DFT results

r²SCAN gives a neutral Si vacancy (next to 1 Ge and 3 Si) in SiGe [R3m] (under +2.4% of biaxial strain in the (0001) plane ({111} on the underlying cubic axes), 32-atom cell, Si-rich) (remark: doubtful: it includes the strain energy of another functional's geometry) an energy of formation of 3.31 eV.
r²SCAN predicts that CaNiGeH [P4/nmm] has an average DOS within approximately ±0.4 eV of the Fermi level of 0.343 states/eV per atom.
non-SCC DFTB (tight binding) gives the (11-20) surface of C3Si5 [R3m] (4.8 Å film) a specific surface energy of 1.52 J/m².
PET-MAD-S 1.6 (machine-learned potential) gives Al₄BAs₄Sb [Cm] a Voigt–Reuss–Hill shear modulus of 45.10 GPa, a Young's modulus (Voigt–Reuss–Hill average) of 111.7 GPa, a polycrystalline Poisson's ratio ν (Hill average) of 0.238 and an empirical Vickers hardness estimate of 6.810 GPa.
MACE-MPA-0 (machine-learned potential) gives Tl3InGa2C3 [P-62m] (remark: doubtful: it relaxed to a cell whose proportions differ from the given one's by over 8%; without LO-TO splitting) a top zone-centre optical mode of 597 cm⁻¹.
PET-OMat-S (machine-learned potential) gives CsAg₂Cl₂I [P2₁/m] a cell volume per atom of 36.1 Å³/atom.
PBEsol0 predicts that Ge₅Si₂ [P1̄] has a calculated largest spacing between adjacent energy levels near the Fermi level of 1.685 eV and a calculated ε(lowest unoccupied) − ε(highest occupied) of 1.685 eV.
PBE predicts that Ru₂CoNi [Pmmm] has an average DOS within approximately ±0.2 eV of the Fermi level of 1.222 states/eV per atom, an avg. Fermi velocity v_F of 3.647 10⁵ m/s, a spin polarisation in the vicinity of the Fermi level of -8.07 % and a maximum site-projected spin moment of 1.024 Bohr magnetons.